Simulation summary

When triclinic C26H26Br2N2Te3 (P-1) is calculated with rVV10, the ρ is 2.281 g/cm^3, the mean distance to the closest neighbouring atom is 1.230 Å, the lattice parameter along the a axis is 9.128 Å, the unit-cell parameter b is 12.81 Å, the unit-cell parameter c is 13.02 Å and the average nearest-neighbor distance at the 2-coordinate Te site is 2.076 Å.
When hexagonal CaMgGa4 (P6/mmm) is calculated with PET-OMAD-S (machine-learned potential), the formation enthalpy is -0.34 eV atom⁻¹.
When rhombohedral Ta2GaC (R-3m) is calculated with r2SCAN, the formation enthalpy is -0.49 eV atom⁻¹.
When rhombohedral MgCd5ZnTe7 (R3m) (+1% uniaxial strain along [11-20]) is calculated with PBEsol, the mean atomic volume is 33.3 Å3/atom.
We ran PBEsol on rhombohedral Ge4Si3C (R3m) (-3% biaxial strain in the (11-20) plane) and found that its calculated bandgap is 0.00 eV.
We ran rev-vdW-DF2 on trigonal V3Se4Te2 (P3m1) (no spin) and found that its lattice parameter along the a axis is 3.379 Å, its unit-cell parameter c is 19.94 Å, its ρ is 6.097 g/cm^3 and its mean distance to the closest neighbouring atom is 2.557 Å.
When rhombohedral KBiSeTe (R3m) is calculated with PBEsol, the m_e* is 0.15 m₀.
We ran PBEsol on hexagonal InAlS3 (P63/mmc) (+2% biaxial strain in the (10-10) plane) (remark: doubtful) and found that its relative permittivity ε_r (electronic contribution, averaged over directions) is 7.743 and its mean long-wavelength refractive index is 2.783.